Calculated properties

PbSnTe2 (#123) by HSE -> ΔH_mix relative to PbTe (Fm-3m) and SnTe (Fm-3m) 6.751 meV atom⁻¹
Pb3SnTe4 (#221) by HSE -> ΔH_mix relative to PbTe (Fm-3m) and SnTe (Fm-3m) 4.901 meV atom⁻¹